optB88-vdW//rev-vdW-DF2 gives the elementary step CCHCHCC* + * → CHCHC* + C2* on Mo(321) (remark: not checked against measurements) a surface reaction energy ΔE, each adsorbate in its own cell of -0.28 eV.
optB88-vdW//rev-vdW-DF2 predicts that cyclo[CCCHCHCH]* → CCHCHCHC* on Ru(10-11) (remark: not checked against measurements) has a surface reaction energy ΔE, each adsorbate in its own cell of -0.91 eV.
r²SCAN+rVV10 predicts that the reaction O-H* + Al(iBu)3 → O-Al(iBu)2* + isobutane (Al(iBu)3 = triisobutylaluminium) on a-SiO2 (4.1 OH/nm²) (1.45 nm² periodic slab model) (remark: not checked against measurements; one patch of a glass that a learned potential made; the reference surface relaxed to a lower form; the slab has a lower form) has a reaction energy from the separated reactants to the adsorbed products of -2.98 eV, a reaction energy between isolated reactants and isolated products of -2.65 eV, a net reaction energy with reactants and products at infinite separation and the surface annealed of -2.78 eV and a ΔE_des (gaseous product) of 0.32 eV.
r²SCAN+rVV10//rev-vdW-DF2 gives *OH → *H + *O on Ir(111), O precoverage 9.7 atoms/nm² (periodic surface cell of 1.03 square nanometres) (remark: not checked against measurements; the layer rearranges into a higher form than its reference, and a lower one may exist; the search may have missed a lower arrangement of the layer) a surface reaction energy ΔE, each adsorbate in its own cell of 0.73 eV.
rev-vdW-DF2 predicts that cyclo[CH(O)CHCHCHCHCH]_ads → cyclo[CCHCH(O)CHCHCH]_ads + H_ads at the rhodium (211) surface (remark: not checked against measurements) has a surface reaction energy ΔE, each adsorbate in its own cell of 0.33 eV.